Relaxed structures from a DFT study of a Si vacancy near the interface of Hf0.5Zr0.5O2/SiO2 on Si(001)

They can include metastable forms and reference structures, such as a clean host or a free molecule. Learned potentials proposed many of the starting structures, and made any amorphous part.

A periodic cell (H4Hf17O130Si121Zr16, charge -2), relaxed in r2SCAN:
288
Lattice="10.8885 0 0 0 10.8885 0 1.0861 -0.355 38.0228" pbc="T T T"
O 2.836 2.67 0.144
O 8.304 8.047 0.208
Si 4.013 3.796 0.318
Si 9.442 9.21 0.297
Si 1.571 1.678 0.436
Si 1.986 7 0.401
Si 7.182 6.912 0.528
Si 4.084 9.337 0.484
Si 7.483 1.741 0.597
Si 9.151 3.517 0.649
Si 0.217 8.083 1.583
Si 2.792 -0.005 1.668
Si 5.644 2.712 1.693
Si 8.447 10.843 1.748
Si 8.271 5.318 1.847
Si 2.995 5.401 1.75
Si 5.61 8.125 1.794
Si 0.076 2.693 1.887
Si 4.242 1.316 3.034
Si 9.754 6.727 3.046
Si 1.532 4.091 3.114
Si 1.497 9.463 3.059
Si 7.008 9.505 3.1
Si 9.752 1.223 3.238
Si 6.892 4.024 3.219
Si 4.309 6.731 3.179
Si 2.896 2.675 4.437
Si 8.371 8.094 4.43
Si 5.599 10.843 4.446
Si 8.316 2.62 4.512
Si 0.181 5.416 4.495
Si 2.877 8.112 4.454
Si 5.603 5.389 4.597
Si 0.212 10.761 4.558
Si 1.568 1.306 5.847
Si 9.696 4.02 5.841
Si 4.254 9.469 5.833
Si 6.953 1.264 5.874
Si 4.209 4.009 5.884
Si 1.528 6.764 5.862
Si 7.019 6.761 5.869
Si 9.697 9.412 5.875
Si 2.913 -0.052 7.222
Si 5.609 2.657 7.216
Si 11.062 2.654 7.204
Si 2.856 5.387 7.236
Si 8.356 5.381 7.239
Si 5.622 8.108 7.22
Si 8.318 10.76 7.231
Si 11.043 8.067 7.26
Si 9.673 1.285 8.547
Si 4.28 1.301 8.595
Si 1.485 4.042 8.606
Si 6.972 4.015 8.581
Si 4.254 6.733 8.583
Si 1.53 9.458 8.567
Si 9.693 6.714 8.664
Si 6.99 9.393 8.655
Si 5.665 -0.05 9.95
Si 2.916 2.711 9.914
Si 8.337 2.652 9.933
Si 2.895 8.11 9.94
Si 11.01 10.786 9.903
Si 10.985 5.324 10.049
Si 5.622 5.376 9.958
Si 8.293 7.975 10.105
Si 1.535 1.291 11.143
Si 6.96 1.35 11.34
Si 4.308 4.013 11.338
Si 1.508 6.76 11.303
Si 4.319 9.461 11.271
Si 9.501 4.034 11.427
Si 9.65 9.468 11.356
Si 6.934 6.531 11.553
Si 2.963 0.041 12.484
Si 11.025 2.605 12.467
Si 2.974 5.483 12.632
Si 8.295 -0.021 12.738
Si 5.645 8.128 12.725
Si 10.996 8.079 12.691
Si 5.833 2.868 12.763
Si 7.734 4.923 13.432
Si 1.504 4.034 13.698
Si 1.595 9.569 13.794
Si 4.338 1.367 13.907
Si 9.717 1.368 14.013
Si 9.549 6.711 13.999
Si 4.227 6.872 14.149
Si 6.983 9.508 14.189
Si 2.632 2.514 15.024
Si 8.775 3.289 15.049
Si 11.007 5.268 15.084
Si 0.531 0.212 15.203
Si 6.092 5.832 15.197
Si 5.062 10.431 15.249
Si 3.253 8.778 15.254
Si 8.248 7.938 15.538
O 1.599 1.382 15.618
O 10.017 4.11 15.786
O 6.964 7.002 15.966
H 0.986 5.896 16.114
O 7.875 2.748 16.338
O 3.071 3.358 16.354
O 5.53 5.02 16.532
O 11.204 10.303 16.635
H 5.325 -0.05 16.664
O 2.5 8.682 16.753
O 8.94 8.243 17.023
Si 1.308 9.422 17.577
Si 2.624 3.484 17.888
Si 7.859 2.799 17.955
O 1.098 4.06 18.036
O 10.046 6.001 17.957
Si 5.399 4.651 18.082
Si 9.82 7.591 18.211
O 11.26 8.324 18.32
O 6.436 3.445 18.392
O 9.251 3.519 18.45
O 3.842 4.389 18.508
O 2.736 2.034 18.588
Si 10.516 4.561 18.555
O 7.728 1.375 18.718
O 2.023 10.354 18.703
O 5.948 5.727 19.2
Si 2.117 0.869 19.496
O 9.035 7.777 19.658
O 0.605 1.363 19.867
O 6.731 10.117 19.906
Si 7.611 0.594 20.13
O 10.737 4.807 20.147
O 9.179 0.285 20.485
Si 6.393 5.296 20.708
O 2.981 0.684 20.849
Si 10.443 1.095 21.037
O 7.85 4.676 21.034
Si 9.232 8.065 21.234
Hf 6.039 8.86 21.232
O 5.308 4.256 21.374
O 7.078 1.316 21.486
O 6.373 6.745 21.468
O 10.394 9.043 21.595
O 3.283 5.831 21.672
Zr 9.754 4.541 21.762
O 10.07 2.478 21.873
O 4.191 8.306 21.918
O 7.874 8.64 22.029
O 2.88 3.226 22.147
O 9.393 6.674 22.113
Si 3.932 4.437 22.174
O 1.586 7.759 22.151
O 11.129 0.371 22.323
Si 3.053 7.253 22.385
O 5.488 10.319 22.51
Hf 3.168 1.124 22.751
O 11.328 4.859 23.129
Zr 0.732 9.305 23.124
Zr 7.595 6.677 23.314
O 2.632 10.045 23.261
Hf 6.63 0.937 23.415
O 4.939 1.996 23.507
O 1.633 1.902 23.747
O 3.889 4.644 23.844
O 6.478 5.053 23.831
Hf 10.473 1.626 23.926
O 8.442 2.023 23.947
O 8.879 4.917 23.932
O 3.364 7.252 24.056
O 5.906 7.652 24.079
Zr 4.489 9.27 24.101
Hf 1.886 3.906 24.169
O 10.664 -0.177 24.75
Zr 10.448 6.086 24.724
O 11.497 7.902 24.687
O 8.733 7.502 24.798
O 6.302 10.234 24.825
Zr 7.537 3.66 25.031
Hf 5.06 5.982 25.008
O 3.759 0.386 25.062
O 11.008 3.143 25.26
O 6.605 1.743 25.488
O 1.414 5.543 25.459
Zr 4.556 2.252 25.703
O 2.719 3.095 25.919
O 5.612 4.087 25.972
Hf 2.175 7.38 26.029
O 3.744 8.818 26.033
O 6.724 6.333 26.349
O 3.781 6.094 26.537
O 8.663 9.793 26.536
O 9.812 6.05 26.621
Zr 6.851 -0.187 26.72
Hf 8.327 7.632 26.799
Hf 10.563 10.494 26.797
O 1.494 0.844 26.893
O 8.02 3.789 26.941
O 1.296 9.175 26.899
Zr 3.072 10.53 26.926
O 9.964 1.522 27.077
Hf 0.949 2.78 27.152
O 4.776 0.932 27.362
O 6.541 8.869 27.587
Zr 6.514 4.965 27.917
O 1.898 6.914 28.071
O 9.978 7.965 28.082
O 7.319 1.181 28.182
O 10.413 3.969 28.233
Hf 8.903 2.547 28.428
O 2.251 3.806 28.363
O 4.907 3.734 28.515
Zr 3.378 5.514 28.534
O 8.048 6.211 28.583
Hf 9.979 5.907 28.785
O 5.225 6.468 28.888
O 2.801 9.738 28.929
O 10.633 10.38 28.899
Zr 0.84 8.553 29.028
Zr 5.627 1.911 29.216
O 0.913 1.911 29.419
O 7.309 3.493 29.447
Hf 5.79 8.39 29.421
O 5.434 10.521 29.709
O 3.736 1.533 29.912
Hf 2.366 2.994 30.245
O 11.081 6.964 30.18
O 9.256 1.896 30.325
O 2.905 5.136 30.429
O 7.385 8.226 30.433
Zr 10.895 0.521 30.64
Hf 3.627 10.399 30.572
O 9.556 4.687 30.8
O 4.443 8.513 30.958
O 0.909 9.39 30.959
O 5.85 2.535 31.309
Zr 7.924 3.268 31.464
O 1.987 0.884 31.66
O 1.06 3.705 31.71
Si 10.585 4.522 32.025
Si 7.717 8.434 31.999
O 3.512 3.392 32.124
O 7.089 4.976 32.153
Hf 11.169 7.891 32.213
O 2.403 7.244 32.323
O 9.18 7.878 32.261
O 9.894 0.14 32.368
O 7.477 9.986 32.362
Zr 2.523 5.2 32.536
Si 4.842 2.622 32.589
O 7.808 1.732 32.71
O 11.23 5.839 32.692
O 6.523 7.629 32.844
O 3.221 9.86 32.764
Si 8.414 0.272 33.001
O 4.279 1.136 32.963
O 4.746 5.98 33.023
Hf 4.066 7.981 33.02
Si 2.763 0.499 33.058
O 9.784 3.61 33.145
Si 6.392 5.977 33.179
O 5.429 3.335 33.937
O 11.178 8.723 34.019
O 1.931 0.791 34.376
O 2.454 5.225 34.497
O 8.253 0.071 34.62
O 7.186 5.852 34.597
Si 9.991 3.442 34.808
O 3.423 7.639 34.885
O 11.515 2.885 35.156
O 8.796 2.505 35.322
O 9.254 7.458 35.335
O 3.484 2.537 35.413
O 9.635 4.91 35.369
Si 1.957 1.945 35.532
Si 5.11 2.799 35.467
Si 2.458 6.477 35.529
Si 10.748 8.136 35.456
Si 7.814 1.244 35.645
O 6.202 1.574 35.588
Si 8.482 6.054 35.577
O 11.831 6.984 35.799
O 5.429 3.777 36.731
O 10.792 9.194 36.717
O 1.861 1.24 36.986
O 2.873 5.891 36.985
O 8.154 0.779 37.141
O 7.858 5.965 37.071
H 10.705 3.579 37.331
H 5.825 9.563 37.301
O 4.091 7.854 38

A periodic cell (H4Hf17O130Si121Zr16, charge -2), relaxed in r2SCAN:
288
Lattice="10.8885 0 0 0 10.8885 0 1.0861 -0.355 38.0228" pbc="T T T"
O 2.891 2.693 0.131
O 8.364 8.071 0.193
Si 4.066 3.823 0.312
Si 9.497 9.239 0.292
Si 1.629 1.7 0.438
Si 2.045 7.027 0.404
Si 7.245 6.937 0.529
Si 4.149 9.356 0.467
Si 7.541 1.767 0.597
Si 9.218 3.541 0.635
Si 0.282 8.12 1.576
Si 2.865 0.02 1.654
Si 8.512 -0.015 1.744
Si 5.708 2.749 1.686
Si 3.061 5.431 1.748
Si 8.355 5.349 1.833
Si 5.678 8.157 1.787
Si 0.142 2.728 1.883
Si 4.313 1.344 3.024
Si 9.835 6.759 3.042
Si 1.572 9.495 3.046
Si 1.599 4.123 3.111
Si 7.077 9.535 3.097
Si 9.82 1.257 3.229
Si 6.97 4.063 3.199
Si 4.382 6.762 3.171
Si 5.673 -0.01 4.442
Si 2.973 2.71 4.424
Si 2.956 8.149 4.442
Si 8.448 8.124 4.419
Si 8.386 2.661 4.496
Si 0.269 5.459 4.5
Si 0.289 10.799 4.538
Si 5.691 5.427 4.581
Si 1.641 1.341 5.828
Si 9.761 4.069 5.824
Si 4.333 9.498 5.829
Si 7.029 1.307 5.861
Si 4.306 4.04 5.859
Si 1.639 6.8 5.868
Si 7.097 6.799 5.865
Si 9.781 9.447 5.85
Si 2.986 -0.014 7.204
Si 0.247 2.704 7.167
Si 5.688 2.698 7.211
Si 3.014 5.439 7.234
Si 8.426 5.421 7.24
Si 0.241 8.108 7.232
Si 5.711 8.147 7.224
Si 8.398 10.796 7.2
Si 9.748 1.326 8.501
Si 1.597 4.093 8.526
Si 1.616 9.489 8.549
Si 4.351 1.336 8.58
Si 7.031 4.059 8.594
Si 4.434 6.746 8.649
Si 9.766 6.785 8.633
Si 7.091 9.432 8.642
Si 5.732 -0.027 9.925
Si 11.087 -0.04 9.856
Si 8.42 2.686 9.895
Si 2.969 2.754 9.872
Si 11.112 5.378 9.936
Si 2.998 8.135 9.91
Si 5.853 5.441 10.119
Si 8.359 8.006 10.112
Si 1.587 1.344 11.119
Si 7.033 1.37 11.313
Si 4.308 4.102 11.289
Si 9.607 4.154 11.263
Si 1.568 6.82 11.251
Si 4.439 9.435 11.26
Si 9.707 9.549 11.277
Si 7.413 6.43 11.921
Si 3.002 0.029 12.434
Si 11.026 2.672 12.418
Si 2.956 5.529 12.633
Si 11.066 8.187 12.605
Si 8.315 -0.027 12.727
Si 5.657 2.755 12.669
Si 5.781 8.071 12.726
Si 9.333 6.879 13.562
Si 1.429 4.12 13.707
Si 6.969 4.423 13.689
Si 1.595 9.652 13.778
Si 4.225 1.371 13.937
Si 9.705 1.415 13.954
Si 4.197 6.965 14.109
Si 6.925 9.555 14.208
Si 10.637 5.336 14.77
Si 2.546 2.595 15.048
Si 8.557 3.186 15.01
Si 0.49 0.272 15.181
Si 3.216 8.833 15.241
Si 5.824 5.774 15.28
Si 5.012 10.479 15.279
Si 8.167 7.889 15.404
O 1.52 1.46 15.645
O 9.702 4.23 15.593
H 11.279 6.227 15.78
O 7.006 6.799 15.792
O 7.855 2.532 16.363
O 3.065 3.365 16.397
O 11.162 10.324 16.595
H 5.285 0 16.691
O 5.196 5.289 16.719
O 2.446 8.686 16.729
O 8.901 8.117 16.892
Si 1.24 9.416 17.54
Si 2.553 3.44 17.918
Si 7.783 2.775 17.951
O 1.021 4.02 17.986
O 10.006 5.963 17.976
Si 9.751 7.552 18.146
Si 5.258 4.678 18.182
O 11.175 8.312 18.25
O 6.374 3.511 18.263
O 9.184 3.497 18.41
O 2.638 1.97 18.575
Si 10.457 4.519 18.55
O 3.737 4.303 18.652
O 1.932 10.307 18.716
O 7.59 1.417 18.805
O 5.843 5.697 19.319
Si 2.037 0.819 19.508
O 8.969 7.779 19.602
O 11.422 1.325 19.896
O 6.655 10.111 19.942
O 10.699 4.723 20.145
Si 7.531 0.587 20.18
O 9.104 0.266 20.497
Si 6.36 5.255 20.791
O 2.91 0.65 20.863
Si 10.371 1.062 21.064
O 7.821 4.622 21.051
Si 9.199 8.041 21.186
Hf 6.006 8.834 21.266
O 7.025 1.298 21.546
O 5.297 4.195 21.456
O 6.358 6.712 21.535
O 10.391 8.988 21.545
O 3.276 5.794 21.699
Zr 9.73 4.515 21.776
O 10.022 2.447 21.907
O 4.158 8.276 21.934
O 7.862 8.629 22.018
O 9.345 6.646 22.069
O 2.847 3.193 22.183
Si 3.907 4.397 22.218
O 1.56 7.709 22.172
O 11.039 0.321 22.35
Si 3.031 7.216 22.406
O 5.447 10.294 22.546
Hf 3.132 1.084 22.765
O 11.306 4.836 23.144
Zr 0.689 9.259 23.118
Zr 7.592 6.672 23.341
O 2.584 10.01 23.277
Hf 6.592 0.91 23.464
O 4.898 1.968 23.543
O 1.593 1.856 23.753
O 3.859 4.612 23.883
O 8.862 4.909 23.948
O 6.466 5.042 23.85
Hf 10.435 1.587 23.956
O 8.41 1.999 23.982
O 3.347 7.224 24.077
O 5.889 7.641 24.102
Zr 4.455 9.24 24.126
Hf 1.852 3.865 24.185
O 11.482 7.868 24.699
O 10.634 -0.217 24.774
Zr 10.437 6.054 24.754
O 8.736 7.495 24.817
O 6.27 10.207 24.861
Zr 7.517 3.645 25.048
Hf 5.045 5.961 25.024
O 3.726 0.354 25.08
O 10.986 3.117 25.278
O 6.577 1.723 25.518
O 1.402 5.51 25.481
Zr 4.533 2.232 25.722
O 2.693 3.056 25.934
O 5.593 4.063 25.985
Hf 2.158 7.352 26.045
O 3.723 8.791 26.056
O 6.718 6.307 26.36
O 9.797 6.026 26.645
O 3.77 6.073 26.555
O 8.638 9.776 26.561
Zr 6.825 -0.212 26.752
Hf 8.314 7.614 26.819
Hf 10.542 10.467 26.819
O 1.472 0.816 26.909
O 1.278 9.149 26.914
Zr 3.048 10.503 26.943
O 8.007 3.77 26.954
O 9.947 1.497 27.092
Hf 0.935 2.754 27.177
O 4.749 0.911 27.376
O 6.525 8.837 27.602
Zr 6.505 4.947 27.936
O 1.885 6.891 28.087
O 9.965 7.949 28.096
O 7.302 1.163 28.202
O 10.401 3.948 28.248
Hf 8.89 2.528 28.442
O 2.244 3.787 28.377
O 4.9 3.707 28.525
Zr 3.366 5.496 28.55
O 8.036 6.196 28.602
Hf 9.968 5.887 28.808
O 5.218 6.443 28.905
O 2.788 9.718 28.941
O 10.621 10.36 28.92
Zr 0.831 8.535 29.044
Zr 5.619 1.896 29.238
O 0.914 1.892 29.428
Hf 5.789 8.365 29.442
O 7.306 3.483 29.461
O 5.425 10.497 29.714
O 3.733 1.513 29.931
O 11.077 6.948 30.192
O 9.255 1.884 30.336
Hf 2.365 2.978 30.263
O 2.904 5.117 30.443
O 7.39 8.218 30.448
Hf 3.619 10.377 30.584
Zr 10.896 0.507 30.657
O 9.561 4.679 30.807
O 4.436 8.492 30.965
O 0.915 9.376 30.971
O 5.852 2.522 31.317
Zr 7.927 3.259 31.479
O 1.988 0.871 31.675
O 1.062 3.689 31.723
Si 10.589 4.511 32.033
Si 7.725 8.427 32.014
O 3.516 3.378 32.138
O 7.096 4.969 32.161
Hf 11.179 7.877 32.228
O 2.412 7.227 32.335
O 9.188 7.872 32.274
O 9.896 0.132 32.382
O 7.482 9.978 32.378
Si 4.849 2.609 32.6
Zr 2.529 5.186 32.557
O 7.809 1.723 32.721
O 11.238 5.825 32.702
O 3.228 9.848 32.77
O 6.528 7.621 32.854
Si 8.418 0.264 33.018
O 4.288 1.123 32.973
O 4.757 5.969 33.041
Hf 4.075 7.968 33.033
Si 2.772 0.487 33.071
O 9.786 3.601 33.15
Si 6.404 5.968 33.194
O 5.451 3.327 33.936
O 11.204 8.722 34.021
O 1.95 0.784 34.393
O 2.465 5.225 34.514
O 8.264 0.07 34.635
O 7.212 5.852 34.605
Si 10.009 3.44 34.815
O 3.435 7.641 34.893
O 11.535 2.882 35.15
O 8.813 2.506 35.33
O 9.28 7.466 35.332
O 3.505 2.546 35.408
O 9.661 4.914 35.365
Si 1.981 1.95 35.539
Si 5.133 2.805 35.473
Si 2.474 6.479 35.545
Si 10.773 8.145 35.463
O 6.221 1.577 35.602
Si 8.511 6.061 35.581
Si 7.832 1.247 35.661
O 11.847 6.987 35.81
O 5.464 3.801 36.718
O 10.833 9.218 36.706
O 1.9 1.255 36.996
O 2.907 5.906 36.996
O 7.9 5.981 37.079
O 8.187 0.787 37.153
H 10.772 3.596 37.316
H 5.888 9.576 37.279
O 4.157 7.868 37.984

A periodic cell (H4Hf17O130Si121Zr16, charge -2), relaxed in r2SCAN:
288
Lattice="10.8885 0 0 0 10.8885 0 1.0861 -0.355 38.0228" pbc="T T T"
O 2.867 2.704 0.119
O 8.336 8.084 0.178
Si 4.042 3.831 0.306
Si 9.472 9.248 0.283
Si 1.606 1.71 0.431
Si 2.02 7.034 0.401
Si 7.217 6.95 0.516
Si 4.121 9.365 0.454
Si 7.518 1.776 0.593
Si 9.191 3.552 0.626
Si 2.837 0.029 1.641
Si 0.254 8.128 1.567
Si 8.489 -0.007 1.738
Si 5.681 2.756 1.678
Si 3.037 5.438 1.742
Si 8.322 5.362 1.819
Si 5.649 8.167 1.773
Si 0.116 2.738 1.872
Si 4.281 1.353 3.012
Si 9.798 6.771 3.028
Si 1.542 9.506 3.034
Si 1.572 4.13 3.103
Si 7.048 9.545 3.084
Si 9.795 1.268 3.221
Si 6.942 4.075 3.187
Si 4.357 6.771 3.16
Si 5.641 -0.002 4.425
Si 2.94 2.712 4.417
Si 8.418 8.138 4.41
Si 2.926 8.158 4.424
Si 8.36 2.676 4.481
Si 0.226 5.464 4.477
Si 0.265 10.811 4.53
Si 5.662 5.434 4.571
Si 1.616 1.345 5.833
Si 6.992 1.329 5.833
Si 4.271 4.047 5.846
Si 9.743 4.067 5.82
Si 1.585 6.813 5.83
Si 7.073 6.804 5.849
Si 4.299 9.509 5.811
Si 9.747 9.471 5.841
Si 2.964 -0.011 7.208
Si 8.368 -0.044 7.175
Si 0.228 2.707 7.181
Si 5.645 2.693 7.2
Si 2.933 5.436 7.185
Si 8.401 5.419 7.222
Si 0.217 8.129 7.211
Si 5.679 8.155 7.191
Si 9.716 1.347 8.523
Si 4.32 1.337 8.595
Si 1.595 4.078 8.551
Si 7.003 4.051 8.566
Si 4.322 6.765 8.556
Si 9.761 6.781 8.599
Si 1.582 9.5 8.551
Si 7.038 9.497 8.582
Si 5.715 -0.007 9.944
Si 11.061 -0.034 9.867
Si 8.347 2.674 9.925
Si 2.979 2.755 9.93
Si 11.13 5.413 9.932
Si 2.973 8.147 9.905
Si 5.65 5.393 9.959
Si 8.368 8.112 9.974
Si 1.554 1.348 11.15
Si 9.7 4.082 11.235
Si 1.623 6.79 11.276
Si 4.374 9.48 11.267
Si 9.703 9.548 11.308
Si 6.98 1.373 11.383
Si 4.384 4.005 11.411
Si 7.047 6.682 11.353
Si 2.983 0.057 12.463
Si 11.01 2.621 12.501
Si 11.134 8.195 12.579
Si 2.988 5.453 12.675
Si 5.711 8.093 12.691
Si 8.34 -0.004 12.756
Si 8.328 5.25 12.756
Si 5.88 2.83 12.901
Si 1.456 4.038 13.769
Si 9.712 6.861 13.84
Si 1.634 9.62 13.794
Si 4.314 1.339 13.92
Si 9.548 1.556 14.063
Si 4.415 6.716 14.129
Si 6.993 9.479 14.176
Si 8.096 3.669 15.005
Si 2.617 2.51 15.06
Si 10.805 5.243 15.053
Si 0.45 0.281 15.194
Si 3.301 8.689 15.229
Si 5.064 10.389 15.239
Si 6.249 5.422 15.378
Si 8.261 7.854 15.438
O 9.536 4.34 15.64
O 1.55 1.407 15.655
O 7.138 6.74 15.828
H 0.714 5.817 16.165
O 7.698 2.7 16.372
O 3.074 3.337 16.405
O 11.181 10.283 16.595
H 5.336 -0.111 16.658
O 2.486 8.642 16.709
O 5.343 5.191 16.756
O 8.943 8.164 16.937
Si 1.284 9.382 17.518
Si 2.554 3.434 17.919
Si 7.753 2.789 17.966
O 1.01 3.986 18.013
O 9.988 5.961 18.026
Si 5.273 4.65 18.242
Si 9.787 7.56 18.174
O 11.232 8.282 18.264
O 9.175 3.481 18.444
O 6.37 3.481 18.497
O 2.658 1.97 18.591
Si 10.445 4.503 18.564
O 3.723 4.32 18.653
O 1.98 10.289 18.686
O 7.634 1.372 18.758
O 5.812 5.729 19.356
Si 2.049 0.797 19.484
O 9.001 7.8 19.629
O 11.425 1.283 19.873
O 6.667 10.101 19.94
Si 7.54 0.585 20.154
O 10.707 4.715 20.161
O 9.102 0.261 20.53
Si 6.354 5.255 20.806
O 2.909 0.632 20.853
Si 10.388 1.053 21.056
O 7.82 4.641 21.088
Si 9.208 8.046 21.211
Hf 6.013 8.823 21.254
O 7.009 1.307 21.516
O 5.297 4.189 21.475
O 6.351 6.708 21.564
O 10.384 9.004 21.591
O 3.274 5.794 21.704
Zr 9.733 4.511 21.777
O 10.042 2.441 21.903
O 4.167 8.276 21.954
O 7.858 8.621 22.03
O 9.362 6.649 22.094
O 2.836 3.194 22.178
Si 3.9 4.394 22.217
O 1.566 7.717 22.18
O 11.084 0.331 22.345
Si 3.034 7.215 22.412
O 5.461 10.285 22.54
Hf 3.115 1.085 22.74
Zr 0.703 9.268 23.133
O 11.307 4.836 23.155
Zr 7.594 6.661 23.341
O 2.605 10.014 23.29
Hf 6.589 0.917 23.431
O 4.878 1.951 23.537
O 1.602 1.86 23.768
Hf 10.442 1.59 23.943
O 3.856 4.604 23.886
O 6.467 5.033 23.861
O 8.412 1.997 23.971
O 8.865 4.906 23.963
O 3.35 7.217 24.084
O 5.892 7.634 24.124
Zr 4.473 9.233 24.121
Hf 1.85 3.867 24.192
O 11.488 7.871 24.709
O 10.635 -0.213 24.77
Zr 10.438 6.059 24.754
O 8.735 7.493 24.823
O 6.272 10.214 24.852
Zr 7.526 3.642 25.05
Hf 5.045 5.953 25.026
O 3.726 0.354 25.11
O 10.987 3.11 25.283
O 6.576 1.724 25.504
O 1.4 5.508 25.49
Zr 4.539 2.231 25.718
O 2.703 3.05 25.939
O 5.594 4.054 25.988
Hf 2.163 7.35 26.047
O 3.722 8.794 26.057
O 6.716 6.303 26.369
O 9.794 6.024 26.647
O 3.773 6.068 26.559
O 8.644 9.772 26.556
Zr 6.849 -0.208 26.735
Hf 8.314 7.606 26.819
Hf 10.549 10.467 26.816
O 1.474 0.812 26.909
O 1.283 9.149 26.917
Zr 3.048 10.499 26.949
O 8.004 3.767 26.96
O 9.943 1.492 27.096
Hf 0.934 2.751 27.179
O 4.729 0.934 27.378
O 6.515 8.854 27.594
Zr 6.504 4.947 27.941
O 1.891 6.895 28.09
O 9.964 7.946 28.097
O 7.289 1.166 28.195
O 10.398 3.944 28.249
Hf 8.888 2.526 28.444
O 2.24 3.788 28.378
O 4.902 3.702 28.523
Zr 3.364 5.496 28.553
O 8.035 6.192 28.607
Hf 9.966 5.883 28.809
O 5.216 6.446 28.907
O 2.789 9.719 28.947
O 10.619 10.358 28.917
Zr 11.717 8.533 29.045
Zr 5.613 1.898 29.247
O 0.909 1.89 29.424
Hf 5.779 8.374 29.436
O 7.302 3.478 29.465
O 5.42 10.508 29.716
O 3.727 1.519 29.938
O 11.076 6.944 30.19
O 9.25 1.881 30.336
Hf 2.355 2.979 30.265
O 2.9 5.114 30.444
O 7.382 8.227 30.437
Hf 3.615 10.383 30.591
Zr 10.889 0.504 30.656
O 9.553 4.68 30.803
O 4.434 8.499 30.965
O 0.905 9.375 30.97
O 5.842 2.522 31.319
Zr 7.921 3.259 31.482
O 1.977 0.871 31.673
O 1.051 3.69 31.722
Si 10.579 4.514 32.031
Si 7.715 8.426 32.005
O 3.503 3.376 32.14
O 7.082 4.969 32.151
Hf 11.169 7.877 32.228
O 2.402 7.228 32.33
O 9.178 7.868 32.263
O 9.887 0.13 32.38
O 7.473 9.976 32.376
Si 4.836 2.609 32.601
Zr 2.519 5.187 32.558
O 7.799 1.72 32.716
O 11.227 5.826 32.702
O 6.516 7.62 32.842
O 3.214 9.848 32.77
Si 8.408 0.262 33.016
O 4.277 1.12 32.968
O 4.744 5.969 33.035
Hf 4.064 7.969 33.032
Si 2.759 0.487 33.071
O 9.768 3.605 33.143
Si 6.392 5.968 33.185
O 5.44 3.328 33.933
O 11.19 8.728 34.014
O 1.933 0.787 34.389
O 2.452 5.228 34.513
O 8.25 0.071 34.633
O 7.199 5.852 34.593
Si 9.991 3.444 34.811
O 3.422 7.642 34.889
O 11.519 2.887 35.14
O 8.794 2.51 35.321
O 9.264 7.471 35.319
O 3.489 2.549 35.398
O 9.645 4.919 35.359
Si 1.963 1.955 35.533
Si 5.117 2.808 35.471
Si 2.458 6.483 35.543
Si 10.757 8.151 35.457
O 6.204 1.579 35.598
Si 8.495 6.066 35.573
Si 7.815 1.249 35.657
O 11.831 6.993 35.802
O 5.446 3.808 36.711
O 10.814 9.226 36.696
O 1.878 1.262 36.988
O 2.885 5.908 36.994
O 8.171 0.792 37.148
O 7.876 5.991 37.066
H 10.743 3.601 37.304
H 5.857 9.582 37.262
O 4.129 7.876 37.974
